Computed values

| Compound | Space group | Method | Remark | Result |
|---|---|---|---|---|
| SnCN2 | R-3m | MACE-MPA-0 (machine-learned potential) | - | cell volume per atom 17 Å^3/atom |
| SiSn | Pmma | LDA | without LO-TO splitting | top zone-centre optical mode 409 cm^-1 |
| CuCd | Fd-3m | r²SCAN | - | cell volume per atom 16 Å^3/atom |
| PbFCl-type BaFI | - | r²SCAN | - | calculated minimum direct band gap 4.510 eV |